Simulation summary

Q: What does GFN1-xTB (tight binding) give for monoclinic HfSi2N4 [P2_1/m, #11] (remark: doubtful)?
A: The m_h* (harmonic average over directions) is 2.130 m0.